the reaction Si2Cl6* → 2 SiCl3* on Co/Si-terminated CoSi(100) precovered with 2.6 Me-amd per nm², 1.56 nm² cell, Me-amd: N,N'-dimethylacetamidinate / r2SCAN+rVV10//rev-vdW-DF2 (remark: the same calculation in rev-vdW-DF2 missed its lab check on clean surfaces' barriers; the barrier may be too high, as the path starts above the reactants' lowest state; the barrier may be too low, as DFT didn't follow the whole path; the slab's lower magnetic state isn't used) / activation energy from the adsorbed reactant: 1.64 eV / E_TS relative to the gas-phase reactant: 0.16 eV
reaction CH₃OH* → CH₃* + OH* on Rh(111) precovered with 1.9 (EtCp) per nm², cell cross-section 1.57 nm^2 / r2SCAN+rVV10//rev-vdW-DF2 (remark: the same calculation in rev-vdW-DF2 missed its lab check on clean surfaces' barriers; the slab's lower magnetic state isn't used) / activation energy from the adsorbed reactant: 2.13 eV / reverse activation barrier from the separately adsorbed products: 2.46 eV / E_TS relative to the gas-phase reactant: 1.45 eV
reaction Hf(NH2)Cp2* → HfCp2(NH)* + H* on Hf/N-terminated HfN(100) / rev-vdW-DF2 (remark: this method missed its lab check) / activation energy from the adsorbed reactant: 1.07 eV
the reaction HCOOH* → COOH* + H* on Mo(110) precovered with 1.7 C6H6 per nm², 1.75 nm² cell / r2SCAN+rVV10//rev-vdW-DF2 (remark: the same calculation in rev-vdW-DF2 missed its lab check on clean surfaces' barriers; the barrier may be too high, as the path starts above the reactants' lowest state) / activation energy from the adsorbed reactant: 0.34 eV / reverse activation barrier from the separately adsorbed products: 0.89 eV
the reaction Cu(CH3C(CH2)CH3)* → Cu* + CH3C(CH2)CH3* on Al/Cu-terminated η2-CuAl(001) (axes b < c < a) / r2SCAN+rVV10//rev-vdW-DF2 (remark: the same calculation in rev-vdW-DF2 missed its lab check) / activation energy from the adsorbed reactant: 1.15 eV
surface reaction N₂H₄(ads) → NH₂NH(ads) + H(ads) on Ru(101̄5) precovered with 1.8 ethylcyclopentadienyl groups per nm², cell cross-section 1.69 nm^2 / optB88-vdW//rev-vdW-DF2 (remark: the same calculation in rev-vdW-DF2 missed its lab check on clean surfaces' barriers) / activation energy from the adsorbed reactant: 0.68 eV / reverse activation barrier from the separately adsorbed products: 1.49 eV
the reaction Ru(chd)(CO)3* → Ru(chd)(CO)2* + CO* on Ru/Si-terminated CsCl-type RuSi(110), chd: 1,3-cyclohexadiene / r2SCAN+rVV10//rev-vdW-DF2 (remark: the same calculation in rev-vdW-DF2 missed its lab check) / activation energy from the adsorbed reactant: 0.31 eV / E_TS relative to the gas-phase reactant: -1.69 eV
reaction Ir(EtCp)(CO)2* → Ir(EtCp)(CO)* + CO* on Ir(111) precovered with 1.9 (EtCp) per nm², cell cross-section 1.61 nm^2 / RPBE//rev-vdW-DF2 (remark: an adsorbate's ring lies on the surface, and has nearly left its metal; the reactant is unbound in this method, so this means little) / activation energy from the adsorbed reactant: 0.34 eV
the reaction AlH2I* → AlHI* + H* on Al-terminated Ni2Al3(10-11) / RPBE//rev-vdW-DF2 / activation energy from the adsorbed reactant: 0.34 eV / E_TS relative to the gas-phase reactant: -1.59 eV
SiH₃CH₃(ads) → CH₃(ads) + SiH₃(ads) on TaSi₂(101̄2) (Si termination, Si precoverage 11.8 nm⁻²), cell cross-section 1.53 nm^2 / r2SCAN+rVV10//rev-vdW-DF2 (remark: the same calculation in rev-vdW-DF2 missed its lab check on clean surfaces' barriers) / activation energy from the adsorbed reactant: 1.54 eV / reverse activation barrier from the separately adsorbed products: 2.93 eV / E_TS relative to the gas-phase reactant: 1.14 eV
reaction Ru(chd)(CO)* → Ru(CO)* + chd* on Al/Ru-terminated RuAl(110), chd: 1,3-cyclohexadiene / optB88-vdW//rev-vdW-DF2 (remark: the same calculation in rev-vdW-DF2 missed its lab check; the saddle has no imaginary mode on a rigid slab; close to its periodic image, so may depend on the cell's size; DFT didn't follow the whole path) / activation energy from the adsorbed reactant: 1.11 eV
Ta(CH₃)₃Cl₂* → Ta(CH₃)₂Cl₂* + CH₃* on Al-terminated Al₃Ta(110) with 3.6 CH₃CH(CH₂)CH₃ nm⁻² preadsorbed, cell cross-section 1.4 nm^2 / optB88-vdW//rev-vdW-DF2 (remark: the same calculation in rev-vdW-DF2 missed its lab check on clean surfaces' barriers; DFT didn't follow the whole path) / activation energy from the adsorbed reactant: 1.18 eV / E_TS relative to the gas-phase reactant: 0.48 eV